{"formula": "W2MoGeC4", "sg": "P3m1", "case": "+0.5% biaxial strain in the (11-20) plane", "xc": "HSE06 hybrid DFT", "density of states within about 0.2 eV of the Fermi level [states/eV per atom]": 0.333, "energy relative to the unstrained cell [meV/atom]": 0.637, "mean in-plane stress, positive in tension [GPa]": 1.874}